Calculated properties

Calculations on the reaction Al(C2H5)2* + TaCl5* → Al(C2H5)2Cl* + TaCl4* on the Al-terminated Al3Ta(110) surface with harmonic transition-state theory on optB88-vdW//rev-vdW-DF2 (remark: the same calculation in rev-vdW-DF2 missed its lab check on barriers) yield a log10 of the forward reaction rate per site in s⁻¹ at unit coverages and 200 °C of 11.1, a log10 of the forward reaction rate per site in s⁻¹ at unit coverages and 300 °C of 11.1 and a log10 of the forward reaction rate per site in s⁻¹ at unit coverages and 400 °C of 11.1.
Calculations on the reaction Ru(EtCp)* + O* → Ru(cyclo[C(CH2CH3)CCHCHCH])* + OH* on Ru(10-15) with harmonic transition-state theory on RPBE//rev-vdW-DF2 (remark: the barrier may be far too high, as the path may not begin at the reactant's lowest pose) yield a log10 of the forward reaction rate per site in s⁻¹ at unit coverages and 200 °C of -2.4, a log10 of the forward reaction rate per site in s⁻¹ at unit coverages and 300 °C of 0.3, a log10 of the forward reaction rate per site in s⁻¹ at unit coverages and 400 °C of 2.3 and a common logarithm of the rate constant of the back reaction in s⁻¹ per site, at 300 °C and unit coverages of 5.6.
With harmonic transition-state theory on r2SCAN+rVV10//rev-vdW-DF2, we obtain for the reaction Mo(N(CH3)2)2* → Mo(CH3NCH2)(N(CH3)2)* + H* on Mo(321) (remark: the same calculation in rev-vdW-DF2 missed its lab check on barriers) a log10 of the forward rate constant in s⁻¹ at 200 °C of 7.4, a log10 of the forward rate constant in s⁻¹ at 300 °C of 8.3, a log10 of the forward rate constant in s⁻¹ at 400 °C of 8.9 and a common logarithm of the rate constant of the back reaction in s⁻¹ per site, at 300 °C and unit coverages of -1.0.
Calculations on H2* + Br* → HBr* + H* on the silicon-terminated (110) surface of Mo3Si with harmonic transition-state theory on r2SCAN+rVV10//rev-vdW-DF2 (remark: the same calculation in rev-vdW-DF2 missed its lab check on barriers) yield a log10 of the forward reaction rate per site in s⁻¹ at unit coverages and 200 °C of 0.7, a log10 of the forward reaction rate per site in s⁻¹ at unit coverages and 300 °C of 2.9, a log10 of the forward reaction rate per site in s⁻¹ at unit coverages and 400 °C of 4.5 and a common logarithm of the rate constant of the back reaction in s⁻¹ per site, at 300 °C and unit coverages of 12.8.
With harmonic transition-state theory on RPBE//rev-vdW-DF2, we obtain for the bond scission of adsorbed IrH(CO)3 that gives Ir(CO)3* and H* on iridium (111) a log10 of the forward rate constant in s⁻¹ at 200 °C of 12.3, a log10 of the forward rate constant in s⁻¹ at 300 °C of 12.5, a log10 of the forward rate constant in s⁻¹ at 400 °C of 12.7 and a common logarithm of the rate constant of the back reaction in s⁻¹ per site, at 300 °C and unit coverages of 10.8.
With harmonic transition-state theory on RPBE//rev-vdW-DF2, we obtain for the elementary step SiCl2CH3* + * → CH3* + SiCl2* on Si-terminated NbSi2(10-12) a log10 of the forward rate constant in s⁻¹ at 200 °C of 0.7, a log10 of the forward rate constant in s⁻¹ at 300 °C of 2.7, a log10 of the forward rate constant in s⁻¹ at 400 °C of 4.1 and a common logarithm of the rate constant of the back reaction in s⁻¹ per site, at 300 °C and unit coverages of 2.3.
With harmonic transition-state theory on optB88-vdW//rev-vdW-DF2, we obtain for the step in which adsorbed RhCl(CO)2 and adsorbed O react to give adsorbed RhCl(CO) and adsorbed CO2 on Rh(111) (remark: the same calculation in rev-vdW-DF2 missed its lab check on barriers; the saddle is only one stage's, and another may be higher; a lower path, on which other bonds change too, may exist; DFT didn't follow the whole path) a log10 of the forward reaction rate per site in s⁻¹ at unit coverages and 200 °C of -3.4, a log10 of the forward reaction rate per site in s⁻¹ at unit coverages and 300 °C of -0.4, a log10 of the forward reaction rate per site in s⁻¹ at unit coverages and 400 °C of 1.6 and a common logarithm of the rate constant of the back reaction in s⁻¹ per site, at 300 °C and unit coverages of 1.9.
Calculations on the reaction H2* → 2 H* on Si-terminated hexagonal MoSi2(10-11) with harmonic transition-state theory on optB88-vdW//rev-vdW-DF2 (remark: the same calculation in rev-vdW-DF2 missed its lab check on barriers) yield a log10 of the forward rate constant in s⁻¹ at 200 °C of 2.2, a log10 of the forward rate constant in s⁻¹ at 300 °C of 3.5, a log10 of the forward rate constant in s⁻¹ at 400 °C of 4.3, a common logarithm of the rate constant of the back reaction in s⁻¹ per site, at 300 °C and unit coverages of 0.1 and a log10 of the reactive sticking coefficient at 300 °C of -7.7.